compound	case	functional	mean length of its Mo-Mo bonds to the surface (before the kick) [Å]	length of its Mo-F bond to the surface (before the kick) [Å]	Bader charge of the kicked Mo (before the kick) [e]	mean Bader charge of the F bonded to it (before the kick) [e]	mean Bader charge of the Mo bonded to it (before the kick) [e]
clean Mo(110) surface after addition of 3.6 F/nm²	recoil ejection of Mo from the surface, kick along the outward normal to the Mo atom, which has 10 Mo-Mo and 1 Mo-F bonds to the surface and lies 1.43 Å below the highest atom, 0.84 nm² cell at 0 K	r2SCAN meta-GGA	2.88	2.30	0.15	-0.73	0.08